DFT results

Task: estimate the PBE0-D3(BJ)/SMD//B3LYP-D4 with no outer waters result for the aqueous complexation reaction [TiO(OH)4]²⁻ + C2H5NO2 = [TiO(C2H3NO2)(OH)2]²⁻ + 2 H2O (ligand, in any protonation state: acetohydroxamate) (remark: not checked against measurements, and ωB97M-V/SMD's mean absolute error on binding constants is 9.3 log units).
Answer: log K at 25 °C 9.0

Q: What does r²SCAN-D4/SMD//B3LYP-D4 with no outer waters give for the aqueous-phase ligand exchange between [NbO(OH)3(H2O)2] and C2H4O2 yielding [NbO(C2H3O2)(OH)2(H2O)2] + H2O (ligand, in any protonation state: acetate) (remark: not checked against measurements, and ωB97M-V/SMD's mean absolute error on binding constants is 9.3 log units)?
A: The log K at 25 °C is 2.7.

Q: What does ωB97M-V/C-PCM//B3LYP-D4 with no outer waters give for the aqueous equilibrium [WO3(OH)]⁻ + C6H6O ⇌ [WO2(C6H5O)(OH)2]⁻ (ligand, in any protonation state: phenolate) (remark: not checked against measurements, and ωB97M-V/SMD's mean absolute error on binding constants is 9.3 log units)?
A: The log K at 25 °C is -2.0.

Task: estimate the r²SCAN-D4/SMD//B3LYP-D4 with 12 explicit outer waters result for the aqueous equilibrium [CrO2(OH)2] + C2H4O2 ⇌ [CrO3(C2H4O2)] + H2O (ligand, in any protonation state: acetate) (remark: not checked against measurements, and ωB97M-V/SMD's mean absolute error on binding constants is 2.5 log units; a species often fell apart among outer waters; a species may have a lower form).
Answer: log K at 25 °C -10.0

Task: estimate the r²SCAN-D4/SMD//B3LYP-D4 with 12 explicit outer waters result for the aqueous equilibrium [Sn(C6H4O2)(OH)2(H2O)2] + C6H6O2 ⇌ [Sn(C6H4O2)2(H2O)2] + 2 H2O (ligand, in any protonation state: catecholate) (remark: not checked against measurements, and ωB97M-V/SMD's mean absolute error on binding constants is 2.5 log units).
Answer: log K at 25 °C 1.2

Q: What does PBE0-D3(BJ)/SMD//B3LYP-D4 with 12 explicit outer waters give for the uptake of one C4H6O6 by [Sb(OH)6]⁻ in water, releasing 2 H2O and forming [Sb(C4H4O6)(OH)4]⁻ (ligand, in any protonation state: L-tartrate) (remark: not checked against measurements, and ωB97M-V/SMD's mean absolute error on binding constants is 2.5 log units)?
A: The log K at 25 °C is 8.8.

Task: estimate the ωB97M-V/SMD//B3LYP-D4 with no outer waters result for the reaction of [TaO(OH)4(H2O)]⁻ with C6H6O in water to give [Ta(C6H5O)(OH)5]⁻ and H2O (ligand, in any protonation state: phenolate) (remark: not checked against measurements, and ωB97M-V/SMD's mean absolute error on binding constants is 9.3 log units).
Answer: log K at 25 °C 1.5 and standard reaction Gibbs energy at 25 °C -8.6 kJ/mol

Q: What does ωB97M-V/SMD//B3LYP-D4 with no outer waters give for the reaction [TiO(OH)4]²⁻ + C9H7NO ⇌ [TiO(C9H6NO)(OH)3]²⁻ + H2O in aqueous solution (ligand, in any protonation state: 8-hydroxyquinolinate) (remark: not checked against measurements, and ωB97M-V/SMD's mean absolute error on binding constants is 9.3 log units)?
A: The log K at 25 °C is 4.4 and the standard reaction Gibbs energy at 25 °C is -24.9 kJ/mol.

Q: What does PBE0-D3(BJ)/SMD//B3LYP-D4 with 12 explicit outer waters give for the aqueous-phase ligand exchange between [TeO(OH)2(H2O)2] and C3H4O4 yielding [Te(C3H3O4)(OH)3(H2O)] + H2O (ligand, in any protonation state: malonate) (remark: not checked against measurements, and ωB97M-V/SMD's mean absolute error on binding constants is 2.5 log units)?
A: The log K at 25 °C is 2.2.

Task: estimate the ωB97M-V/SMD//B3LYP-D4 with no outer waters result for the aqueous equilibrium [Hf(OH)6]²⁻ + C6H6O3 ⇌ [Hf(C6H5O3)(OH)5]²⁻ + H2O (ligand, in any protonation state: maltolate) (remark: not checked against measurements, and ωB97M-V/SMD's mean absolute error on binding constants is 9.3 log units).
Answer: log K at 25 °C 4.0 and standard reaction Gibbs energy at 25 °C -22.9 kJ/mol

Q: What does PBE0-D3(BJ)/SMD//B3LYP-D4 with no outer waters give for the reaction of [TiO(H2O)5]²⁺ with C6H6O3 in water to give [Ti(C6H5O3)(OH)(H2O)3]²⁺ and 2 H2O (ligand, in any protonation state: maltolate) (remark: not checked against measurements, and ωB97M-V/SMD's mean absolute error on binding constants is 9.3 log units)?
A: The log K at 25 °C is 5.0.

Q: What does r²SCAN-D4/SMD//B3LYP-D4 with 12 explicit outer waters give for the formation of [Zr(H2PO4)2(H2O)6]²⁺ from [Zr(H2PO4)(OH)(H2O)6]²⁺ and H3PO4 in aqueous solution with release of H2O (ligand, in any protonation state: phosphate) (remark: not checked against measurements, and ωB97M-V/SMD's mean absolute error on binding constants is 2.5 log units)?
A: The log K at 25 °C is 0.6.